First-principles data

Compound; Space group; System; measured; Method; Calculated energy gap [eV]
Hf4InC2Sb; -; (11-20) film, about 8 Å thick (on the ordered crystal's own axes), with Bi for the outermost Sb; -; HSE06; 0.00
Ag2PbBr4(110) slab; C2/m, monoclinic; 8.5 Å thick; -; HSE03; 3.65
Cd4S3Se; Pmn21; (110) surface, 10.9 Å film; -; WC; 1.52
CoNi2Al2; R-3m, rhombohedral; -; -; PBEsol+DMFT; 0.00
Ti4NiZn(110) slab; P4/mmm, tetragonal; 4.2 Å thick; -; HSE06; 0.00
Na3BrI2; I4/mmm, tetragonal; -; -; r2SCAN; 4.47
BaPtGa2(11-20) slab; R-3m, rhombohedral; 4.3 Å thick; -; HSE06; 0.00
CsTeSe3; P21/c; (001) surface, 6.5 Å film; -; v2-sregTM; 0.60
RhPd8(110) slab; I4/mmm, tetragonal; 11.6 Å thick; -; HSEsol; 0.00
Zr3Pd2NiAl3; P-62m, hexagonal; -; -; PBEsol; 0.00
TiRuAgAl(100) slab; I-4m2, tetragonal; 5.6 Å thick; -; HSEsol; 0.00
silver aluminum diselenide (AgAlSe2); P4_2/m, tetragonal; (101) surface plane, 12.9 Å thick; bulk AgAlSe2 (chalcopyrite, I-42d): band gap = 2.55 eV; HSEsol; 3.40
V3AsN(110) slab; Cmcm, orthorhombic; 8.8 Å thick; bulk V3AsN (filled Re3B type, Cmcm): band gap = 0 eV (a metal, no gap); HSEsol; 0.00
RuP3; P-1; (001) surface, 10.9 Å film; -; HSE06; 0.00
Ag2HgSiS4; Pmn2_1, orthorhombic; -; -; MS0; 0.98
Mg4Sn3(100) slab; Immm, orthorhombic; 4.9 Å thick; -; HSE06; 0.00